Simulation summary

ωB97M-V without VV10//ωB97X-D3(BJ) run on gaseous GaMe(SMe), name: (methanethiolato)(methyl)gallium (remark: not checked against measurements) finished: orientationally averaged static electronic polarizability = 13.0 Å3
DD-RSH-CAM run on wurtzite ZnO in P6_3mc, K on the Zn site (remark: a lower state may be missing; the host's gap may be too wide; this method missed its lab check) finished: donor level (0/+) above E_v = 0.34 eV, donor level (0/+) below E_c = 3.60 eV, acceptor level (−/0) above E_v = 1.55 eV, acceptor level (−/0) below E_c = 2.39 eV
LDA run on rutile TiO2 with 1 Al for Ti and 1 F for O in 8 formula units, lowest arrangement found, (101) film clamped to the lattice of RuO2, space group P1 (remark: not checked against measurements; for one orientation of the dopants) finished: strain energy E_strain relative to the zero-stress cell = 9.9 meV per formula unit, average in-plane stress (tensile positive) = -3.9 GPa, in-plane misfit strain from the basal lattice constant (tensile positive) = -2.36 %, in-plane film strain due to the mismatch in c (positive if tensile) = 5.59 %
PBEsol on HSE06 geometries run on rutile SnO2, point defect Mg(Sn), charge +1, spin 3/2, about Cs symmetry, nucleus: Sn with 6 O at 2.01 to 2.16 Å, 2.16 Å from the atom with the most spin, mean of 2 alike (remark: a lower, rearranged state exists; the ground state is unsure; not a gapped ground state in this method) finished: N↑ − N↓ in the atom's Voronoi cell = -0.006 electrons
r²SCAN run on Y-substituted wurtzite AlN (8.33% cation-site substitution), (0001) film, -3% biaxial strain, one Al44Y4N48 SQS (remark: the same calculation in r2SCAN+rVV10 missed its lab check) finished: high-frequency dielectric constant perpendicular to the c axis = 4.41, optical dielectric constant along the c-axis = 4.63
transition-state theory on HSE06-D3(BJ)//r2SCAN+rVV10 run on Cu2O(100) with bridging OH at an areal density of 5.6/nm², standing in for copper's native oxide, reaction butanal → C4H7O* + H* (as an enolate), 10 Pa gas pressure, 1.43 nm² cell (remark: r2SCAN+rVV10 missed its lab check on sticking probabilities; a by-product's leaving isn't counted; a lower path may exist; the product can fall back, so it assumes a further step that takes 1 s; with estimated vibrations) finished: base-10 logarithm of the per-site net rate in s⁻¹ at 150 °C, assuming no competing reactions = -13.0, base-10 logarithm of the per-site net rate in s⁻¹ at 250 °C, assuming no competing reactions = -11.3, base-10 logarithm of the per-site net rate in s⁻¹ at 350 °C, assuming no competing reactions = -11.7, base-10 logarithm of the per-site net rate in s⁻¹ at 450 °C, assuming no competing reactions = -12.1
HSE06 + Boltzmann transport with a constant mean free path run on SrIr2B2 in Fddd, No. 70, r2SCAN-relaxed structure, a < b < c (remark: the same calculation in r2SCAN missed its lab check; the mean Hall coefficient's sign depends on the scattering that is assumed; so anisotropic that a polycrystal's value can lie far from the mean) finished: low-field ordinary Hall constant at 295 K for a field applied along the a direction (positive if hole-like) = 28.3 ×10⁻¹⁰ m³/C, low-field Hall coefficient R_0 for H ∥ b at T = 295 K = 10.1 ×10⁻¹⁰ m³/C, ordinary part of the weak-field Hall coefficient at 295 K for H//c (R_H < 0 if electron-like) = -16.7 ×10⁻¹⁰ m³/C, directional mean of the ordinary Hall coefficient for ω_cτ ≪ 1 at 295 K (R_H < 0 for electrons) = 7.25 ×10⁻¹⁰ m³/C
PBEsol on r2SCAN+rVV10 geometries run on Pca2_1 ZrO2 (001) slab in vacuum (2 cation layers), 27 Å² surface cell, each face with 2 O replaced at 2 F per O, polar along [001], faces identified by polarization as cut (remark: not checked against measurements; the film left that phase as it relaxed, and what it became depends on the search) finished: area-normalized excess energy ΔE/2A (average of both faces, relative to the crystal and free HF and H2O at 0 K) = -1.336 J/m^2, total energy referenced to the monoclinic (P21/c) bulk crystal and isolated HF and H2O at T = 0 K = -1060.9 meV per cation, ΔE_vac (P+ surface minus P− surface) = 0.00 eV
PBEsol on HSE06 geometries run on sapphire (Al2O3), point defect Vac(O), charge +1, spin 1/2, about C2 symmetry, nucleus: O with 4 Al at 1.86 to 2.00 Å, 1.93 Å from the atom with the most spin, mean of 2 alike finished: a_iso(¹⁷O) = -13.7 MHz, ¹⁷O anisotropic hfi parameter (A∥ − a)/2 = -3.86 MHz, electric quadrupole interaction constant eQV_zz/h of O-17 = 1.78 MHz, N↑ − N↓ in the atom's Voronoi cell = 0.033 electrons
GGA-PBEsol run on Zr-substituted Ruddlesden-Popper Sr4Ti3O10 (1 Zr on Ti sites per 2 f.u.), stress-free, space group C2/m, the ideal Ruddlesden-Popper cell's axes a ≤ b, single domain at 0 K and fixed strain (remark: the same calculation in r2SCAN+rVV10 missed its lab check) finished: mean static dielectric constant ε_0 = 192, zero-frequency relative permittivity along a = 262, static relative permittivity along the b axis = 264, static dielectric constant along c = 50.4
PBE0-D3(BJ)//ωB97X-D3(BJ) run on gas-phase dissociation ZnEt(NCO) → Zn(NCO) + C2H5 (remark: not checked against measurements) finished: bond dissociation energy D_0 = 2.95 eV
transition-state theory on r2SCAN+rVV10 (no better than guessing on published processes) run on W(110) (bare) against a-Si3N4 terminated by NH2 at 4.3 per nm² and NH at 4.3 per nm², initial uptake of Mo(CO)6 after the inhibitor trimethylamine (100 Pa; a full layer wherever it stays), gas-phase precursor at a pressure of 10 Pa (remark: this method missed its lab check on sticking probabilities; first steps on ideal surfaces, not a film's selectivity; one patch of a glass that a learned potential made; the slab has a lower form; this approach missed its lab check on selectivity; uptake on W(110) is rough) finished: log10 of the uptake rate ratio of W(110) to Si3N4 at 150 °C = 3.9, log10 of the uptake rate ratio of W(110) to Si3N4 at 250 °C = 2.8, log10 of the uptake rate ratio of W(110) to Si3N4 at 350 °C = 2.0
r²SCAN run on monoclinic HfO2 in P21/c, N on O's site, on the O site with 3 Hf neighbours at a mean 2.08 Å, net spin 1 μB at charge +4 and 0 μB at charge +3, in a metastable form at charge +4 (remark: it has rearranged away from the named sites; one charge is never the lowest (negative U); the host also self-traps holes; such barriers missed their lab check, and real ones can be far lower) finished: classical activation energy for hole capture at charge +3, from the CC diagram = 0.14 eV
HSE06 on r2SCAN geometries run on amorphous In-Zn oxide (In:Zn = 1:3), O atom (neighbours Zn at 1.97 Å (which has 4 O), Zn at 1.99 Å (4 O), Zn at 2.00 Å (4 O), Zn at 2.17 Å (5 O); 2.41 Å from the defect) at interstitial H (charge 0; as H on metal; nearest metals Zn at 1.8 Å, Zn at 1.8 Å, Zn at 2.4 Å, Zn at 3.0 Å and Zn at 3.1 Å) (remark: a learned potential made the glass; the structure isn't a minimum in HSE06; this form is never the stable one in HSE06) finished: isotropic component of the ¹⁷O hyperfine tensor = -25.9 MHz, smallest-magnitude principal value of the ¹⁷O hyperfine tensor = 6.5 MHz, ¹⁷O HFC tensor principal value of intermediate magnitude = 6.9 MHz, largest-magnitude principal value of the ¹⁷O hyperfine tensor = -91.1 MHz
r2SCAN with half a core hole run on amorphous In-Ga-Zn oxide (In:Ga:Zn = 1:2:1), O atom (neighbours Ga at 1.83 Å (which has 4 O), In at 2.10 Å (6 O), In at 2.14 Å (5 O)), defect-free, quenched sample 4, 1 eV broadening, energy scale calibrated to ZnO's measured peak (remark: such values missed their lab check; a learned potential made the glass) finished: oxygen K-edge XAS onset (0.25 Mb cross-section threshold) = 531.80 eV, E_centroid (O K-edge XAS, 528–548 eV) = 538.88 eV, X-ray absorption peak energy E_p (O K edge, 1st of 3 peaks) = 534.8 eV, energy of the 2nd of 3 peaks in the O K-edge XANES = 539.1 eV, energy of the 3rd of 3 absorption maxima at the oxygen K edge = 545.9 eV
r2SCAN with semicore states run on amorphous In-Ga-Zn-O (In:Ga:Zn = 1:1:2), O atom (bonded to 1 In, 1 Ga and 2 Zn at 1.81 to 2.16 Å), melt-quench model no. 3, without defects (remark: such values missed their lab check; a learned potential made the glass) finished: ¹⁷O quadrupolar coupling constant C_Q = -1.65 MHz
r2SCAN+rVV10 run on a bilayer of MoSSe (Se-Mo-S from the bottom) on MoSe2 with its upper layer shifted 1/6 of the cell's long diagonal from AbA AcA stacking, sites lettered from the bottom, anions in capitals, strained to a common lattice, AbA BaB is at 1/3 (remark: not checked against measurements) finished: stacking energy relative to AbA BaB = 45.12 meV per unit cell, interlayer separation measured between the facing planes of atoms = 3.612 Å, potential step (top vacuum minus bottom vacuum) = -727.4 mV
HSE06 on r2SCAN geometries run on amorphous InGaZnO4 (cooled at 3 K/ps), Ga atom (bonded to 4 O and 1 H; to 4 O without the defect; 1.78 Å from the defect) at interstitial H (charge -1; as H on metal; nearest metals Zn at 1.7 Å, Ga at 1.8 Å, Ga at 3.0 Å, Zn at 3.3 Å and Ga at 3.3 Å) (remark: such values missed their lab check; a learned potential made the glass; usually not the lowest form at this charge; includes a lasting rearrangement of the glass; the sign means little, as η is near 1) finished: NQCC C_Q for Ga-71 = -13.5 MHz
HSE06 ΔSCF on r2SCAN geometries run on alpha-quartz SiO2 in P3_221, No. 154, point defect Be(Si), charge -2, atom: O with 1 Si at 1.55 Å and 1 Be at 1.64 Å, 1.6 Å from the defect (remark: such values missed their lab check) finished: binding-energy shift of the O 1s photoemission peak from its position in the defect-free material = -4.40 eV
PBE0-D3(BJ)/SMD//B3LYP-D4 run on aqueous cleavage of the Si-Ge bond of Si(OSiH3)2(GeH3)-GeH3 (a cluster model of SiGe under its native oxide) by F⁻, 3 additional explicit H₂O, etchant at 1 mol L⁻¹, associative reaction path (remark: this method missed its lab check; in ωB97M-V/SMD it lies below a neighboring minimum, so is no barrier from that side) finished: Gibbs energy of activation Δ‡G for TS1 measured from the isolated reactants (formation of the Si-F bond, 25 °C) = 42.8 kJ/mol, free-energy change at 25 °C on going from the isolated reactants to the third transition state (formation of the Si-O bond) = 51.7 kJ/mol, ΔG(TS4) vs. separated reactants (H transfer, 25 °C) = 44.5 kJ/mol
RPBE on rescaled rev-vdW-DF2 geometries run on Ru(10-11) with one Ru atom 2.3 Å below the surface replaced by O, optimized geometry has O off its nominal site (remark: the same calculation in rev-vdW-DF2 missed its lab check on pure metals; metastable, as the impurity lies over 1 eV lower away from the site) finished: energy to replace one ruthenium atom with oxygen, using gaseous H2O minus H2 as the source and solid ruthenium as the sink = 4.11 eV, segregation energy ΔE_seg referenced to a like site 4.4 Å beneath the surface (negative values favour this site) = 0.04 eV
rev-vdW-DF2 run on solid Ir(hfac)(C2H4)2, molecular crystal, space group Pnma, 4 formula units per primitive cell, hypothetical packing copied from the Rh analogue finished: ρ = 2.649 g cm⁻³, shortest cell axis length = 7.974 Å, second-smallest lattice parameter, median(a, b, c) = 8.470 Å, longest lattice parameter = 16.905 Å
HSE06-D3(BJ)//r2SCAN+rVV10 run on H-precovered GaN(0001), reaction site excepted, reaction Mg(C5H5)2(g) + NH2* → NH(MgC5H5)* + C5H6(g) (exchange with a surface group; the two bonds swap partners) at a surface Ga atom, H coverage of 3/4 monolayer, adjacent Ga-H group, surface supercell of 1.05 nm² (remark: not checked against measurements; the surface rearranged as it relaxed) finished: reaction barrier starting from an intermediate, E_act = 2.09 eV, ΔE_TS with reactants at infinite separation as reference = 0.16 eV, ΔE‡_rev (referenced to an intermediate) = 1.39 eV
DD-RSH-CAM run on h-BN in P6_3/mmc, No. 194, point defect Li(i) (remark: a lower state may be missing; this method missed its lab check on levels) finished: free-to-bound emission linewidth at 300 K (hole capture in charge state 0) = 0.80 eV
B3LYP-D4/C-PCM with no outer waters run on [Hf(C2H4NO2)2(OH)2(H2O)](aq), pentagonal bipyramidal, singlet, ligand bound by 2 amine N and 2 carboxyl O; ligand, in any protonation state: glycinate finished: Hf–OH2 bond length = 2.319 Å
r2SCAN-D4//PBE0-D3(BJ) run on gas-phase reaction InCl2Br → InClBr + Cl (remark: not checked against measurements) finished: bond dissociation enthalpy (BDE) at 298 K = 351.2 kJ/mol
r2SCAN+rVV10 run on La-substituted wurtzite AlN (33.3% cation-site substitution), (0001) layer biaxially strained by 0%, one quasi-random Al32La16N48 structure, one polar domain finished: clamped-ion piezoelectric constant e33 = -0.74 C/m2, internal-strain contribution to the piezoelectric constant e33 = 1.89 C/m2, C33 (clamped-ion) = 337 GPa
LDA on r2SCAN+rVV10 geometries run on 180° domain wall on (100) in ferroelectric orthorhombic Pca2_1 Hf0.5Zr0.5O2 with N substituted for O at the wall, with the tetragonal pattern reversed and the polar layers in register, cations ordered in planes that alternate along c, charge -1, defect at (0.25, 0.25, 0.25) of the non-polar parent's cell, 4-fold O site, one defect per 51 Å² of wall, wall moving with oxygen crossing the cation plane (remark: not checked against measurements) finished: energy barrier for moving the defect-free domain wall over the same wall area = 0.138 eV
r2SCAN+rVV10//rev-vdW-DF2 run on surface reaction CCHCH2CH(O)CHC(ads) + O(ads) → CCHCH(O)CH2CC(ads) + OH(ads) on W(110) (remark: not checked against measurements) finished: reaction energy with each species adsorbed separately = 0.22 eV
rev-vdW-DF2 run on H loss from adsorbed Mo(NH2)Br4 to give Mo(NH)Br4* and H* on β-Mo2N(001) with Mo/N termination (remark: this method missed its lab check) finished: reaction barrier measured from the adsorbed reactant = 1.29 eV
scalar-relativistic r2SCAN run on pair of neutral Ne and Ge atoms in vacuum, lowest electronic state found, unrestricted calculation finished: number of unpaired electrons (n_α − n_β) at r = 0.15 Å = 0.00, number of unpaired electrons (n_α − n_β) at r = 0.2 Å = 0.00, number of unpaired electrons (n_α − n_β) at r = 0.25 Å = 2, number of unpaired electrons (n_α − n_β) at r = 0.3 Å = 2, number of unpaired electrons (n_α − n_β) at r = 0.35 Å = 2, number of unpaired electrons (n_α − n_β) at r = 0.4 Å = 2
r²SCAN run on bulk Ge (Fd-3m) containing B_Ge defects at a site fraction of 1.56% (6.8×10²⁰ cm⁻³), non-SOC calculation, ordered array of neutral impurities, host at its undoped r2SCAN lattice constants, conduction band edge defined at L (remark: the same calculation in HSE06 missed its lab check; the band edge that is followed isn't the host's outermost in this method) finished: theoretical ΔE_g (undoped host, same hole density, jellium background) = 0.008 eV